{"formula": "La2CrGa6", "sg": "Fm-3m", "xc": "r²SCAN", "formation energy [eV per atom]": -0.59}
{"formula": "ZnAg2La3", "sg": "P4/mmm", "xc": "r²SCAN", "reflectance (450 nm) [%]": 52, "reflectance (550 nm) [%]": 56, "reflectance (633 nm) [%]": 55, "reflectance (650 nm) [%]": 57}
{"formula": "Mg3PbLi2O6", "sg": "C2/m", "xc": "r²SCAN", "hole mass (at 6° from a) [m_e]": 1.8, "hole mass (along b) [m_e]": 2.1, "hole mass (at 6° from the normal to the ab plane) [m_e]": 4.6}
{"formula": "Cs2AgNpI6", "sg": "P-3m1", "xc": "r2SCAN+U", "band centre from the valence band top (filled shells, Np 5f) [eV]": -0.47, "electrons per atom (filled shells, I 5p)": 5.4, "band centre from the valence band top (filled shells, I 5p) [eV]": -1.80}
{"formula": "ordered BaIn0.5Al3.5", "sg": "P-4m2", "xc": "r²SCAN", "volume [Å³ per atom]": 24.4}
{"formula": "double perovskite strontium yttrium tantalate", "xc": "r2SCAN shifted to the HSE06 gap", "onset of direct absorption at 1 per μm [eV]": 5.70, "theoretical onset above band gap [eV]": 0.20, "onset of direct absorption at 10 per μm [eV]": 5.90, "direct absorption at 589 nm [per μm]": 0.00, "efficiency of an ideal solar cell 0.5 μm thick by direct absorption [%]": 0.0}
{"formula": "ZnBeSe2", "sg": "Pmn21", "xc": "r²SCAN", "hole mass (along a) [m_e]": 0.24, "hole mass (along c) [m_e]": 0.90}
{"formula": "Gd3CuO6", "sg": "P-1", "xc": "HSE06", "theoretical least direct gap [eV]": 2.50}
{"formula": "ordered Zr0.75Ti0.25Zn", "sg": "P4/mmm", "xc": "r²SCAN", "magnetic moment [μB per atom]": 0.00}
{"formula": "Be2BiRbCl8", "sg": "R-3", "xc": "r2SCAN+rVV10", "formation energy [eV per atom]": -1.65}
{"formula": "Zn2AgSrGe", "sg": "Imm2", "xc": "r²SCAN", "electrons per atom (filled shells, Ag 4d)": 9.8, "band centre from the Fermi level (filled shells, Ag 4d) [eV]": -5.09, "electrons per atom (filled shells, Zn 3d)": 10, "band centre from the Fermi level (filled shells, Zn 3d) [eV]": -7.40, "electrons per atom (filled shells, Ge 4s)": 1.7, "band centre from the Fermi level (filled shells, Ge 4s) [eV]": -8.45}
{"formula": "IrScB4", "sg": "Pbam", "xc": "r²SCAN", "states at the Fermi level per eV per atom of its element (Sc 3d)": 0.35, "states at the Fermi level per eV per atom of its element (Ir 5d)": 0.40, "states at the Fermi level per eV per atom of its element (B 2p)": 0.12}